* hydrogenated amorphous silicon carbonitride (SiCN:H) with 39% H (modelled as Si36N22C28H54), reaction Si-C + CH3OH → Si-OCH3 + H-C of one molecule with one Si-C bond, at one 1.89 Å bond picked for a low product, with the attacked Si bonded to 1 H, 1 N and 2 C, and the leaving C to 1 H and 3 Si at angles of 90°, 110° and 146° to the bond: PBE0-D3(BJ) on r²SCAN+rVV10 geometries (remark: the same calculation in r2SCAN+rVV10 missed its lab check on reaction energies; the glass is a bond-switching model) reaction energy relative to the gas-phase molecule and the pristine glass (negative = exothermic) -2.13 eV
* amorphous HfO2 with 6.7×10¹⁴ OH/cm², reaction Ru(tmm)(CO)3 → Ru(tmm)(CO)2* + CO (Ru(tmm)(CO)3 = tricarbonyl(trimethylenemethane)ruthenium) at a full inhibitor layer of butylphosphonic acid (bound by BuPO3H2 + OH* → PC4H10O3* + H2O; 3.3 per nm²), 1.19 nm² cell: r²SCAN+rVV10 (remark: not checked against measurements; one patch of a glass that a learned potential made) reaction energy before product desorption, relative to the separated reactants 2.64 eV
* decomposition of adsorbed Ti(CH3CH(CH2)CH3)(CH3)Cl2 into adsorbed Ti(CH3)Cl2 and adsorbed CH3CH(CH2)CH3 on the Al-terminated (110) surface of Al3Ti: RPBE//rev-vdW-DF2 (remark: this method puts whole depositions too far uphill) ΔE_rxn (species adsorbed separately) -0.11 eV
* the reaction RuCl2(CO)2* → RuCl2(CO)* + CO* on Ru(0001) precovered with 9.8 O per nm², 1.02 nm² cell: RPBE//rev-vdW-DF2 (remark: this method puts whole depositions too far uphill; the layer rearranges into a higher form than its reference, and a lower one may exist) ΔE_rxn (species adsorbed separately) 0.00 eV